DFT results

When hexagonal RbMnVO₄ (space group P6₃) is calculated with r2SCAN+U, the single-crystal elastic constant C11 is 54.4 GPa, the single-crystal elastic constant C12 is 30.2 GPa, the single-crystal elastic constant C13 is 22.9 GPa, the single-crystal elastic constant C33 is 42.1 GPa and the single-crystal elastic constant C44 is 13.2 GPa.
We ran r2SCAN on trigonal KNbMoO₆ (space group P3) and found that its average Bader volume per K atom is 20.5 Å³, its average Bader volume per Nb atom is 9.6 Å³, its average Bader volume per Mo atom is 8.9 Å³ and its average Bader volume per O atom is 16.6 Å³.
When orthorhombic CoScO₃ (space group Pnma) is calculated with r2SCAN+U, the B/G ratio is 1.98, the longitudinal speed of sound is 8.54 km s⁻¹, the v_t is 4.69 km s⁻¹, the Debye sound velocity v_D is 5.23 km s⁻¹, the θ_Debye is 742 K and the amorphous limit of the lattice thermal conductivity is 2.3 W m⁻¹ K⁻¹.
When tetragonal CaYZnAl (space group P4mm) is calculated with r2SCAN, the ΔH_f is -0.33 eV/atom.
When orthorhombic BeC₄O₄·4H₂O (space group Cmcm) is calculated with r2SCAN+rVV10, the effective electron mass in the a direction is 0.97 m₀ and the effective mass of electrons along the crystallographic b axis is 1.5 m₀.
When BaMn2(PO4)2 (space group I41/acd) is calculated with r2SCAN+U, the number of electrons in occupied 2p states per O atom is 5.1 and the O 2p-band center vs. VBM (occupied states) is -3.76 eV.
When C18H10Cl2N2 (space group P21/c) is calculated with r2SCAN+rVV10, the E_hull is 255 meV per atom, the E_coh per atom is 5.48 eV/atom and the ρ_calc is 1.69 g/cc.
When tetragonal ScNbNi₄Al₂ (space group P4/mmm) is calculated with r2SCAN, the electric field gradient V_zz at Sc is -0.34 ×10²¹ V/m², the (V_xx − V_yy)/V_zz at the Sc site is 0.00, the absolute value of the nuclear quadrupole coupling constant of scandium is 1.81 MHz, the Sc NQR frequency ν_NQR (highest line) is 0.388 MHz, the electric field gradient V_zz at Nb is -0.11 ×10²¹ V/m² and the (V_xx − V_yy)/V_zz at the Nb site is 0.00.
We ran r2SCAN on hexagonal ZrMoP (space group P6̄2m) and found that its R(450 nm) is 51 %, its R(550 nm) is 54 %, its R(633 nm) is 53 % and its R(650 nm) is 52 %.
When monoclinic RaCa(BO₃)F (space group Cm) is calculated with r2SCAN, the ΔH_f is -3.31 eV/atom.
We ran HSE06 on trigonal KFeTeO₆ (space group P312) and found that its largest magnitude of the magnetisation integrated over one Fe-centred atomic sphere is 2.73 μB.
We ran r2SCAN+U+rVV10 on trigonal nickel(II) hexachlorostannate(IV) (space group P3̄1c) and found that its electric field gradient V_zz at Ni is 0.193 ×10²¹ V/m², its (V_xx − V_yy)/V_zz at the Ni site is 0.00, its absolute value of the nuclear quadrupole coupling constant of nickel is 0.756 MHz, its Ni NQR frequency ν_NQR (highest line) is 0.378 MHz, its electric field gradient V_zz at Sn is 1.12 ×10²¹ V/m² and its (V_xx − V_yy)/V_zz at the Sn site is 0.00.
We ran r2SCAN on CoRhSb6 (space group C2/m) and found that its average Bader volume per Co atom is 13.9 Å³, its average Bader volume per Rh atom is 19.6 Å³ and its average Bader volume per Sb atom is 26.5 Å³.
When monoclinic SrZnAs₂O₇ (space group P2₁/c) is calculated with r2SCAN shifted to the HSE06 gap, the index of refraction along b at a wavelength of 589 nm is 1.74, the RI (λ = 589 nm, ⊥ ab plane) is 1.75 and the real part of the refractive index for E ∥ a at 589 nm is 1.77.
We ran HSE06 on monoclinic SrCr₂O₄ (space group P2₁/m) and found that its computed smallest direct gap is 4.14 eV.
When cubic K₃NbTe₄ (space group I4̄3m) is calculated with r2SCAN+rVV10, the ΔE(VB1–VB2) is 0.00 eV.